Relaxed structures from a DFT study of an O vacancy near the interface of amorphous La2O3 on amorphous HfO2

They can include metastable forms and reference structures, such as a clean host or a free molecule. Learned potentials proposed many of the starting structures, and made any amorphous part.

A periodic cell (Hf40La36O133, charge +2), relaxed in r2SCAN:
209
Lattice="11 0 0 0 11 0 0 0 24.8596" pbc="T T T"
La 1.994 9.136 0.095
O 4.463 6.166 0.288
O 8.317 2.182 0.391
La 1.242 4.685 0.366
Hf 9.685 7.092 0.353
O 0.61 7.322 0.856
O 0.735 10.796 0.892
La 7.654 10.54 0.971
La 4.365 1.946 1.128
O 0.343 2.998 1.518
La 7.572 4.377 1.507
O 8.903 8.494 1.469
O 5.931 8.583 1.574
O 9.526 5.6 1.72
O 2.911 8.515 2.06
O 6.011 0.605 2.271
O 3.683 3.823 2.354
La 4.024 6.034 2.851
La 0.736 0.786 2.984
O 3.236 0.839 3.147
O 6.361 5.73 3.065
La 4.557 9.788 3.223
La 0.761 7.967 3.306
O 9.435 0.14 3.356
La 7.689 7.717 3.443
O 8.132 3.484 3.565
La 10.582 4.276 3.702
O 1.556 5.879 3.774
La 7.532 1.242 4.036
La 3.418 2.798 4.53
O 9.729 7.832 4.487
O 6.599 9.437 4.516
O 1.077 10.011 4.484
O 0.935 2.569 4.566
O 4.251 4.944 5.043
O 3.872 8.196 4.976
O 5.728 2.271 5.298
La 6.576 4.526 5.305
La 9.855 10.077 5.671
O 7.306 6.684 5.822
O 9.98 4.371 5.885
O 8.486 0.934 6.211
La 2.659 10.529 6.215
La 2.572 6.423 6.288
La 5.651 8.249 6.541
La 9.577 6.56 6.648
O 0.647 7.654 6.553
O 2.787 1.95 6.77
La 0.418 2.632 6.923
O 5.101 10.503 7.15
O 0.553 10.924 7.176
La 6.585 1.259 7.445
O 1.633 4.574 7.63
O 9.134 8.844 7.646
O 4.32 5.906 7.836
O 3.046 8.813 7.821
O 6.421 3.601 7.902
La 3.91 3.548 8.169
La 0.645 8.921 8.501
O 9.519 5.936 8.989
O 5.884 8.119 9.1
O 0.342 2.475 9.397
La 4.365 10.038 9.388
O 7.382 0.217 9.588
O 4.484 1.451 9.58
La 7.597 4.782 9.576
La 8.021 8.917 9.649
La 0.618 5.044 9.847
La 4.023 6.662 9.936
O 1.734 7.135 9.951
O 2.067 10.414 10.02
La 9.671 0.916 10.249
O 2.898 4.156 10.267
O 10.221 9.552 10.443
La 2.139 1.548 10.599
O 8.556 3.014 10.567
O 5.799 4.111 11.237
La 6.221 1.824 11.321
O 3.913 8.61 11.534
La 1.327 8.8 11.699
O 7.985 5.662 11.893
O 0.13 1.397 12.202
O 7.487 9.36 12.155
O 10.851 7.023 12.287
O 8.465 1.038 12.406
O 3.8 1.676 12.429
O 0.891 4.572 12.404
O 4.446 5.957 12.361
La 3.194 3.989 12.616
La 9.556 3.312 12.792
Hf 6.36 5.129 12.936
La 8.725 7.568 12.998
Hf 4.26 7.769 13.296
O 2.008 10.558 13.254
O 7.268 3.294 13.419
O 2.276 7.449 13.572
Hf 7.762 10.673 13.584
O 5.946 0.834 13.657
O 6.239 7.178 13.669
Hf 0.766 6.149 13.808
Hf 3.614 0.437 14.037
Hf 0.344 0.514 13.987
O 9.871 10.028 14.024
O 5.078 4.1 14.407
O 4.377 9.547 14.384
O 2.002 1.91 14.504
O 10.604 4.618 14.72
O 10.357 2.077 14.838
O 2.313 4.915 14.844
O 7.864 5.807 14.823
O 10.333 7.297 14.94
Hf 6.466 2.406 15.02
O 7.787 8.931 15.074
O 7.846 0.813 15.451
O 4.487 7.129 15.514
Hf 1.058 3.341 15.59
Hf 6.659 7.251 15.733
Hf 9.705 8.97 15.983
O 2.805 10.868 15.975
O 8.096 3.325 16.11
Hf 4.063 4.849 16.087
O 5.236 0.713 16.176
Hf 9.396 5.471 16.157
O 0.006 10.955 16.171
Hf 3.971 9.067 16.358
Hf 9.429 1.476 16.735
O 2.844 3.285 16.699
O 5.354 3.145 16.784
O 8.584 7.244 16.95
O 0.228 5.864 16.997
O 5.89 8.864 16.965
O 10.824 2.98 17.19
O 5.929 5.616 17.202
Hf 6.798 10.787 17.186
O 2.293 8.372 17.255
Hf 3.747 1.573 17.387
O 8.755 10.355 17.361
O 3.327 5.953 17.621
Hf 1.463 10.307 17.553
O 10.839 8.934 17.716
O 7.595 1.642 17.95
Hf 7.043 3.712 17.853
O 8.711 4.887 18.045
O 1.841 1.321 18.122
O 3.664 10.385 18.181
Hf 1.423 6.584 18.313
O 9.981 1.095 18.891
O 1.47 4.524 19.021
Hf 4.826 6.212 18.965
O 6.292 10.374 19.07
O 4.646 1.689 19.189
Hf 0.61 2.692 19.153
Hf 8.931 6.497 19.224
O 8.513 8.466 19.244
Hf 9.838 9.995 19.274
O 6.863 6.492 19.642
O 0.884 10.357 19.555
O 10.896 6.959 19.706
O 7.102 3.303 19.819
O 4.52 4.491 19.811
O 4.805 7.992 19.964
Hf 4.487 10.739 20.008
O 2.822 6.601 20.102
Hf 6.717 8.594 20.16
O 9.993 3.246 20.328
Hf 8.476 1.825 20.462
O 1.767 2.606 20.837
O 8.542 10.76 20.791
Hf 5.311 2.828 20.852
Hf 2.472 4.668 20.858
O 3.13 9.608 21.08
O 10.35 9.1 21.236
O 9.086 5.834 21.267
O 5.736 9.891 21.444
O 0.678 5.193 21.507
Hf 1.211 9.933 21.466
O 4.162 1.031 21.669
O 6.743 1.648 21.693
Hf 3.651 7.641 21.83
O 7.605 7.931 21.805
Hf 10.852 7.017 21.95
O 3.768 3.487 22.04
Hf 10.157 4.032 22.302
O 6.149 4.233 22.288
O 9.12 2.17 22.413
O 1.569 8.108 22.416
Hf 7.383 5.932 22.499
O 3.021 5.844 22.598
Hf 8.605 9.551 22.565
O 1.112 0.422 22.685
O 5.409 6.691 22.652
Hf 2.502 2.004 22.826
Hf 5.046 10.709 23.172
O 0.678 3.108 23.372
O 8.424 4.376 23.414
O 9.751 8.088 23.39
Hf 7.287 2.553 23.558
Hf 4.534 4.771 23.631
O 4.139 8.823 23.646
O 10.627 5.726 23.655
O 6.743 9.432 23.845
O 9.089 10.749 23.981
O 3.392 0.577 24.132
O 6.09 0.98 24.253
O 3.1 3.391 24.373
O 7.449 6.617 24.442
La 10.52 1.416 24.602
Hf 5.721 7.752 24.653
O 5.882 3.626 24.768

A periodic cell (Hf40La36O133, charge +2), relaxed in r2SCAN:
209
Lattice="11 0 0 0 11 0 0 0 24.8596" pbc="T T T"
La 2.012 9.149 0.102
La 1.234 4.686 0.347
O 4.46 6.17 0.297
Hf 9.688 7.105 0.35
O 8.321 2.171 0.371
O 0.613 7.344 0.845
O 0.736 10.8 0.891
La 7.656 10.549 0.95
La 4.377 1.948 1.118
O 0.335 3.003 1.51
La 7.589 4.37 1.487
O 8.912 8.506 1.472
O 5.939 8.591 1.581
O 9.535 5.612 1.719
O 2.919 8.515 2.067
O 6.02 0.608 2.263
O 3.686 3.817 2.358
La 4.024 6.025 2.842
La 0.737 0.796 2.978
O 3.24 0.836 3.15
O 6.366 5.727 3.056
La 4.563 9.794 3.226
La 0.754 7.978 3.292
O 9.446 0.143 3.378
La 7.69 7.718 3.435
O 8.138 3.482 3.553
La 10.587 4.286 3.693
O 1.56 5.897 3.781
La 7.537 1.244 4.033
La 3.423 2.794 4.53
O 9.728 7.832 4.488
O 6.603 9.438 4.521
O 1.071 10.014 4.481
O 0.94 2.581 4.56
O 4.252 4.948 5.041
O 3.86 8.236 5.005
O 5.735 2.271 5.299
La 6.581 4.529 5.286
La 9.851 10.078 5.667
O 7.302 6.684 5.819
O 9.976 4.377 5.877
O 8.483 0.937 6.217
La 2.659 10.519 6.211
La 2.564 6.431 6.28
La 5.656 8.256 6.545
La 9.57 6.561 6.648
O 0.639 7.661 6.568
O 2.784 1.953 6.772
La 0.412 2.634 6.912
O 5.097 10.508 7.158
O 0.549 10.926 7.175
La 6.582 1.263 7.445
O 1.623 4.579 7.627
O 9.115 8.846 7.66
O 4.309 5.917 7.835
O 3.033 8.823 7.842
O 6.411 3.603 7.91
La 3.906 3.556 8.163
La 0.632 8.934 8.504
O 9.506 5.927 8.986
O 5.874 8.127 9.108
O 0.317 2.484 9.391
La 4.355 10.051 9.395
O 7.365 0.216 9.61
O 4.472 1.464 9.584
La 7.582 4.785 9.579
La 8.011 8.913 9.662
La 0.605 5.046 9.836
La 4.008 6.679 9.929
O 1.717 7.137 9.953
O 2.05 10.424 10.031
La 9.649 0.923 10.254
O 2.89 4.162 10.267
O 10.198 9.555 10.46
La 2.117 1.563 10.582
O 8.538 3.019 10.583
La 6.201 1.829 11.334
O 5.79 4.106 11.257
O 3.896 8.624 11.538
La 1.312 8.791 11.692
O 7.959 5.707 11.883
O 0.1 1.387 12.198
O 7.457 9.37 12.215
O 10.819 7.02 12.293
O 8.441 1.051 12.436
O 3.769 1.665 12.418
O 0.886 4.578 12.406
O 4.457 5.972 12.359
La 3.194 4.002 12.61
La 9.553 3.315 12.801
Hf 6.358 5.143 12.945
La 8.713 7.582 13.018
Hf 4.251 7.775 13.301
O 1.949 10.523 13.286
O 7.269 3.316 13.435
O 2.264 7.434 13.552
Hf 7.733 10.701 13.619
O 5.918 0.864 13.704
O 6.24 7.208 13.693
Hf 0.75 6.148 13.809
Hf 3.548 0.429 14.018
Hf 0.284 0.501 13.993
O 9.789 10.01 14.064
O 5.071 4.115 14.414
O 4.351 9.553 14.393
O 1.962 1.891 14.472
O 10.599 4.619 14.728
O 10.339 2.078 14.843
O 2.297 4.907 14.848
O 7.855 5.817 14.816
O 10.306 7.311 14.942
Hf 6.481 2.418 15.04
O 7.637 9.095 15.304
O 7.844 0.833 15.505
O 4.448 7.117 15.483
Hf 1.054 3.321 15.58
Hf 6.607 7.2 15.76
Hf 9.695 8.966 16.035
O 2.835 10.915 15.995
O 8.1 3.344 16.112
Hf 4.044 4.834 16.086
Hf 9.383 5.466 16.159
O 0.027 10.945 16.157
O 5.299 0.604 16.284
Hf 3.939 9.063 16.365
O 2.862 3.24 16.664
Hf 9.426 1.489 16.79
O 5.377 3.101 16.784
O 8.566 7.25 16.938
O 0.194 5.891 17.013
O 5.8 8.7 17.084
Hf 6.836 10.529 17.05
O 10.846 2.982 17.194
O 5.908 5.61 17.164
O 2.268 8.38 17.214
Hf 3.788 1.539 17.39
O 8.812 10.404 17.418
O 3.317 5.964 17.611
Hf 1.463 10.327 17.563
O 10.847 8.929 17.718
Hf 7.057 3.708 17.879
O 8.713 4.895 18.047
O 1.872 1.322 18.146
O 7.766 1.747 18.096
O 3.64 10.36 18.21
Hf 1.412 6.586 18.32
O 10.098 1.07 18.919
O 1.48 4.54 19.015
Hf 4.816 6.24 18.955
O 6.304 10.362 18.985
O 4.666 1.696 19.2
Hf 0.634 2.69 19.157
Hf 8.933 6.493 19.235
O 8.537 8.467 19.23
Hf 9.872 9.992 19.311
O 6.858 6.515 19.579
O 0.935 10.295 19.565
O 10.896 6.975 19.72
O 4.516 4.521 19.805
O 7.088 3.394 19.856
O 4.814 7.989 20.013
Hf 4.521 10.754 19.997
O 2.816 6.623 20.099
Hf 6.729 8.61 20.122
O 9.989 3.256 20.298
Hf 8.462 1.843 20.368
O 1.778 2.624 20.841
O 8.54 10.769 20.762
Hf 5.314 2.852 20.852
Hf 2.476 4.685 20.858
O 3.179 9.637 21.137
O 9.08 5.83 21.266
O 10.361 9.123 21.262
O 5.798 9.939 21.416
O 0.676 5.199 21.501
Hf 1.244 9.933 21.483
O 6.756 1.663 21.649
O 4.173 1.048 21.67
Hf 3.663 7.641 21.843
O 7.595 7.927 21.775
O 3.774 3.506 22.042
Hf 10.854 7.022 21.957
Hf 10.151 4.027 22.282
O 6.159 4.239 22.306
O 9.121 2.181 22.39
O 1.574 8.111 22.429
Hf 7.392 5.941 22.519
Hf 8.585 9.56 22.542
O 3.022 5.85 22.602
O 1.124 0.437 22.683
O 5.417 6.685 22.673
Hf 2.515 2.012 22.822
Hf 5.046 10.709 23.151
O 0.681 3.116 23.363
O 8.435 4.381 23.426
O 9.704 8.067 23.373
Hf 7.305 2.553 23.522
Hf 4.542 4.771 23.641
O 4.152 8.82 23.647
O 10.634 5.731 23.653
O 6.744 9.426 23.839
O 9.1 10.736 23.964
O 3.4 0.574 24.131
O 6.099 0.98 24.219
O 3.103 3.389 24.374
O 7.448 6.615 24.463
La 10.523 1.416 24.578
Hf 5.723 7.753 24.664
O 5.886 3.622 24.772

A periodic cell (Hf40La36O133), relaxed in r2SCAN:
209
Lattice="11 0 0 0 11 0 0 0 24.8596" pbc="T T T"
La 1.992 9.176 0.081
La 1.234 4.715 0.301
O 4.457 6.177 0.294
Hf 9.678 7.129 0.338
O 8.301 2.178 0.36
O 0.605 7.364 0.848
La 7.632 10.567 0.912
O 0.726 10.833 0.879
La 4.376 1.96 1.094
O 0.326 3.041 1.497
La 7.595 4.365 1.47
O 8.901 8.537 1.458
O 5.929 8.588 1.577
O 9.507 5.655 1.735
O 2.906 8.553 2.053
O 6.015 0.615 2.254
O 3.719 3.816 2.363
La 4.043 6.026 2.841
La 0.749 0.804 2.974
O 3.245 0.844 3.147
O 6.38 5.728 3.051
La 4.566 9.796 3.219
La 0.774 7.976 3.296
O 9.477 0.16 3.41
La 7.706 7.717 3.419
O 8.148 3.472 3.545
La 10.595 4.292 3.684
O 1.572 5.892 3.765
La 7.544 1.232 4.029
La 3.438 2.799 4.53
O 9.74 7.837 4.484
O 6.618 9.44 4.506
O 1.091 10.017 4.476
O 0.953 2.592 4.552
O 4.271 4.954 5.037
O 3.886 8.212 4.982
O 5.748 2.266 5.286
La 6.595 4.523 5.292
La 9.868 10.076 5.678
O 7.316 6.682 5.815
O 9.985 4.381 5.873
O 8.475 0.921 6.218
La 2.667 10.523 6.217
La 2.589 6.426 6.312
La 5.672 8.256 6.543
O 0.654 7.653 6.565
La 9.585 6.563 6.661
O 2.8 1.952 6.758
La 0.438 2.65 6.927
O 5.103 10.5 7.136
O 0.564 10.916 7.173
La 6.577 1.259 7.451
O 1.647 4.568 7.628
O 9.124 8.832 7.657
O 3.052 8.811 7.82
O 6.437 3.601 7.89
O 4.319 5.896 7.855
La 3.899 3.536 8.213
La 0.654 8.92 8.526
O 9.524 5.93 8.999
O 5.896 8.119 9.102
O 0.333 2.471 9.384
La 4.367 10.043 9.4
O 4.486 1.447 9.546
O 7.348 0.184 9.598
La 7.6 4.768 9.59
La 8.032 8.912 9.684
La 0.617 5.043 9.918
O 1.743 7.124 9.946
La 4.032 6.66 9.967
O 2.08 10.414 10.017
La 9.65 0.937 10.26
O 2.873 4.111 10.3
O 10.225 9.58 10.425
O 8.516 2.989 10.579
La 2.09 1.535 10.671
O 5.795 4.134 11.186
La 6.186 1.814 11.327
O 3.929 8.607 11.539
La 1.359 8.818 11.737
O 8.043 5.576 11.959
O 0.028 1.419 12.195
O 7.507 9.297 12.224
O 4.457 5.96 12.342
O 10.845 7.033 12.278
O 8.379 1.018 12.412
O 3.818 1.695 12.362
O 0.908 4.591 12.402
La 3.191 3.98 12.688
La 9.429 3.272 12.896
Hf 6.334 5.101 12.928
La 8.735 7.513 13.06
O 1.946 10.591 13.22
Hf 4.28 7.763 13.329
O 7.092 3.199 13.402
O 2.289 7.417 13.54
O 5.874 0.685 13.648
Hf 7.764 10.653 13.622
O 6.273 7.151 13.686
Hf 0.763 6.146 13.807
Hf 0.343 0.514 13.999
Hf 3.714 0.513 14.032
O 9.769 10.009 14.05
O 1.86 1.964 14.416
O 4.364 9.525 14.397
O 5.106 4.3 14.468
O 10.589 4.609 14.704
O 2.289 4.921 14.849
O 10.264 2.038 14.876
O 7.907 5.774 14.859
O 10.366 7.343 14.927
Hf 6.212 2.268 15.004
O 7.674 9 15.363
O 7.743 0.792 15.523
O 4.482 7.119 15.479
Hf 1.037 3.34 15.595
Hf 6.608 7.103 15.773
Hf 9.786 8.972 16.012
O 2.84 10.912 15.962
Hf 4.014 4.812 16.111
O 0.093 10.823 16.078
O 8.133 3.334 16.152
Hf 9.39 5.352 16.223
O 5.325 0.238 16.441
Hf 4.013 9.112 16.375
O 2.785 3.307 16.719
Hf 9.347 1.534 16.767
O 5.357 3.017 16.819
O 0.234 5.858 16.976
O 8.634 7.163 17.003
Hf 6.912 10.317 17.061
Hf 3.78 1.505 17.164
O 10.775 3.034 17.191
O 5.906 5.549 17.182
O 2.304 8.381 17.154
O 5.83 8.522 17.188
O 8.903 10.444 17.392
Hf 1.492 10.308 17.537
O 3.32 6.001 17.613
O 10.885 8.887 17.74
Hf 7.047 3.67 17.855
O 1.847 1.326 18.054
O 8.711 4.862 18.117
O 7.798 1.766 18.167
O 3.59 10.324 18.233
Hf 1.405 6.625 18.289
O 10.12 1.09 18.919
Hf 4.825 6.264 18.938
O 1.466 4.565 19.014
O 6.309 10.335 18.992
Hf 0.655 2.684 19.107
O 4.671 1.706 19.15
Hf 8.913 6.541 19.174
O 8.501 8.531 19.197
Hf 9.885 10.027 19.291
O 6.861 6.537 19.595
O 0.944 10.316 19.555
O 10.872 6.978 19.704
O 4.496 4.563 19.812
O 7.068 3.431 19.857
Hf 4.524 10.806 19.938
O 4.803 7.973 20.048
O 2.774 6.658 20.095
Hf 6.709 8.617 20.135
Hf 8.462 1.877 20.328
O 10.007 3.257 20.299
O 1.783 2.633 20.817
Hf 5.289 2.85 20.789
Hf 2.463 4.705 20.83
O 8.569 10.809 20.762
O 10.363 9.131 21.242
O 3.19 9.67 21.151
O 9.079 5.843 21.273
O 5.792 9.964 21.406
O 0.675 5.22 21.511
Hf 1.252 9.951 21.465
O 6.746 1.687 21.625
O 4.162 1.071 21.657
Hf 3.645 7.658 21.829
O 7.612 7.95 21.782
Hf 10.837 7.038 21.93
O 3.77 3.526 22.023
Hf 10.133 4.047 22.259
O 6.156 4.25 22.305
O 9.108 2.209 22.398
O 1.565 8.129 22.418
Hf 7.39 5.95 22.503
Hf 8.601 9.586 22.517
O 3.017 5.864 22.603
O 1.111 0.455 22.667
O 5.415 6.702 22.673
Hf 2.511 2.029 22.793
Hf 5.024 10.718 23.121
O 0.674 3.138 23.345
O 8.425 4.399 23.433
O 9.728 8.106 23.373
Hf 7.285 2.574 23.485
Hf 4.54 4.785 23.613
O 4.14 8.832 23.649
O 10.621 5.754 23.658
O 6.731 9.442 23.832
O 9.098 10.754 23.954
O 3.382 0.586 24.118
O 6.08 0.995 24.194
O 3.099 3.401 24.36
O 7.454 6.639 24.451
La 10.506 1.45 24.559
Hf 5.716 7.762 24.648
O 5.874 3.636 24.77

A periodic cell (Hf40La36O133, charge +1, net moment 1 μB), relaxed in r2SCAN:
209
Lattice="11 0 0 0 11 0 0 0 24.8596" pbc="T T T"
La 2.002 9.161 0.091
La 1.233 4.7 0.317
O 4.459 6.169 0.294
Hf 9.682 7.116 0.343
O 8.31 2.171 0.36
O 0.609 7.352 0.845
La 7.643 10.557 0.927
O 0.731 10.815 0.883
La 4.378 1.952 1.102
O 0.331 3.022 1.5
La 7.594 4.363 1.473
O 8.906 8.522 1.462
O 5.933 8.585 1.578
O 9.521 5.633 1.725
O 2.913 8.533 2.059
O 6.019 0.61 2.255
O 3.707 3.814 2.358
La 4.036 6.023 2.837
La 0.745 0.8 2.973
O 3.245 0.84 3.145
O 6.376 5.725 3.051
La 4.566 9.794 3.221
La 0.766 7.977 3.293
O 9.465 0.151 3.396
La 7.7 7.717 3.425
O 8.145 3.474 3.546
La 10.592 4.288 3.686
O 1.569 5.896 3.775
La 7.542 1.235 4.029
La 3.434 2.796 4.527
O 9.736 7.835 4.485
O 6.612 9.439 4.511
O 1.085 10.016 4.477
O 0.949 2.587 4.554
O 4.265 4.95 5.036
O 3.875 8.226 4.995
O 5.745 2.269 5.291
La 6.592 4.526 5.284
La 9.864 10.078 5.672
O 7.311 6.683 5.815
O 9.981 4.38 5.872
O 8.48 0.929 6.218
La 2.665 10.522 6.214
La 2.577 6.428 6.29
La 5.667 8.257 6.544
O 0.649 7.658 6.567
La 9.579 6.563 6.654
O 2.795 1.956 6.762
La 0.429 2.643 6.918
O 5.101 10.507 7.145
O 0.559 10.925 7.173
La 6.582 1.264 7.446
O 1.635 4.577 7.627
O 9.121 8.839 7.655
O 4.314 5.909 7.843
O 3.046 8.819 7.834
O 6.424 3.604 7.903
La 3.904 3.55 8.186
La 0.647 8.928 8.516
O 9.509 5.933 8.995
O 5.888 8.124 9.104
O 0.331 2.482 9.387
La 4.365 10.052 9.396
O 7.351 0.198 9.603
O 4.474 1.459 9.566
La 7.589 4.776 9.588
La 8.025 8.915 9.67
La 0.611 5.049 9.873
La 4.015 6.679 9.943
O 1.726 7.14 9.955
O 2.069 10.425 10.024
La 9.653 0.933 10.249
O 2.883 4.147 10.28
O 10.217 9.577 10.435
La 2.108 1.554 10.63
O 8.522 2.998 10.576
O 5.793 4.118 11.226
La 6.193 1.819 11.332
O 3.916 8.626 11.539
La 1.34 8.823 11.723
O 8.024 5.603 11.945
O 0.06 1.399 12.191
O 7.492 9.317 12.218
O 4.461 5.973 12.341
O 10.835 7.047 12.29
O 8.406 1.026 12.416
O 3.807 1.696 12.39
O 0.894 4.596 12.394
La 3.192 4.002 12.643
La 9.475 3.294 12.848
Hf 6.342 5.112 12.944
La 8.723 7.531 13.04
Hf 4.268 7.774 13.312
O 1.967 10.575 13.264
O 7.164 3.233 13.424
O 2.28 7.428 13.543
Hf 7.763 10.664 13.615
O 5.894 0.747 13.681
O 6.258 7.173 13.688
Hf 0.759 6.148 13.8
Hf 0.325 0.518 13.994
Hf 3.66 0.49 14.032
O 9.79 10.002 14.059
O 1.901 1.94 14.432
O 5.082 4.227 14.442
O 4.361 9.542 14.401
O 10.589 4.616 14.703
O 2.289 4.919 14.843
O 7.875 5.787 14.844
O 10.295 2.061 14.854
O 10.324 7.31 14.944
Hf 6.348 2.313 15.033
O 7.655 9.036 15.341
O 7.804 0.788 15.506
O 4.463 7.116 15.475
Hf 1.039 3.335 15.581
Hf 6.6 7.141 15.765
Hf 9.745 8.969 16.024
O 2.854 10.933 15.988
O 8.071 3.295 16.111
Hf 4.021 4.825 16.096
O 0.058 10.897 16.123
Hf 9.4 5.434 16.181
O 5.35 0.422 16.391
Hf 3.973 9.085 16.37
O 2.816 3.275 16.687
Hf 9.391 1.499 16.772
O 5.351 3.051 16.8
O 0.233 5.862 16.982
O 8.61 7.212 16.98
O 5.808 8.59 17.142
Hf 6.882 10.387 17.052
O 10.81 2.996 17.189
O 5.902 5.574 17.17
O 2.277 8.383 17.16
Hf 3.785 1.52 17.276
O 8.866 10.417 17.409
O 3.318 5.994 17.611
Hf 1.479 10.32 17.551
O 10.872 8.903 17.726
Hf 7.05 3.684 17.852
O 1.873 1.321 18.115
O 7.81 1.763 18.146
O 8.711 4.875 18.054
O 3.618 10.325 18.221
Hf 1.409 6.604 18.304
O 10.126 1.068 18.922
Hf 4.819 6.25 18.947
O 1.472 4.553 19.012
O 6.31 10.337 18.986
Hf 0.644 2.685 19.13
O 4.66 1.695 19.166
Hf 8.918 6.51 19.197
O 8.521 8.493 19.221
Hf 9.885 10.002 19.304
O 6.859 6.523 19.582
O 0.949 10.288 19.559
O 10.878 6.972 19.704
O 7.071 3.416 19.846
O 4.498 4.54 19.806
O 4.81 7.974 20.038
Hf 4.524 10.776 19.965
O 2.792 6.641 20.096
Hf 6.72 8.608 20.131
Hf 8.46 1.858 20.332
O 9.994 3.257 20.289
O 1.777 2.63 20.829
Hf 5.3 2.848 20.813
Hf 2.468 4.693 20.843
O 8.557 10.787 20.758
O 3.19 9.653 21.149
O 9.076 5.833 21.264
O 10.364 9.125 21.253
O 5.799 9.952 21.409
O 0.672 5.209 21.502
Hf 1.252 9.938 21.476
O 6.753 1.675 21.625
O 4.169 1.058 21.659
Hf 3.653 7.645 21.838
O 7.602 7.934 21.782
Hf 10.842 7.028 21.94
O 3.773 3.514 22.029
Hf 10.14 4.034 22.265
O 6.158 4.239 22.3
O 9.116 2.194 22.389
O 1.569 8.116 22.422
Hf 7.391 5.941 22.51
Hf 8.592 9.573 22.527
O 3.018 5.853 22.602
O 1.118 0.445 22.672
O 5.415 6.687 22.673
Hf 2.514 2.019 22.805
Hf 5.033 10.709 23.133
O 0.677 3.127 23.351
O 8.43 4.387 23.427
O 9.715 8.085 23.372
Hf 7.297 2.56 23.495
Hf 4.543 4.774 23.624
O 4.146 8.82 23.648
O 10.625 5.742 23.652
O 6.736 9.431 23.834
O 9.099 10.744 23.956
O 3.391 0.577 24.121
O 6.09 0.985 24.198
O 3.101 3.392 24.364
O 7.452 6.624 24.456
La 10.514 1.432 24.565
Hf 5.72 7.754 24.655
O 5.881 3.626 24.766
